DFT results

r²SCAN run on ZrAl4C4 (zirconium aluminum carbide) [P-3m1, no. 164], Si at infinite dilution finished: enthalpy of solution of Si substituting for C = 1.86 eV, ΔH_sol(Si on C site) at saturation = 2.46 eV, misfit volume of substitutional silicon on the carbon sublattice = 14.9 Å³
r²SCAN run on Ti3VC4 (titanium vanadium carbide) [Cmmm, no. 65], Si at infinite dilution finished: enthalpy of solution of Si substituting for C = 3.19 eV, ΔH_sol(Si on C site) at saturation = 3.79 eV, misfit volume of substitutional silicon on the carbon sublattice = 11.0 Å³
r²SCAN run on Zr5NbC5 (zirconium niobium carbide) [C2/m, no. 12], Si at infinite dilution finished: enthalpy of solution of Si substituting for C = 0.88 eV, ΔH_sol(Si on C site) at saturation = 2.50 eV, misfit volume of substitutional silicon on the carbon sublattice = 12.9 Å³
GGA-PBEsol run on Ti3AlC2 (titanium aluminum carbide) [P63/mmc, no. 194], Si at infinite dilution finished: enthalpy of solution of Si substituting for C = 1.72 eV, ΔH_sol(Si on C site) at saturation = 3.22 eV, misfit volume of substitutional silicon on the carbon sublattice = 11.6 Å³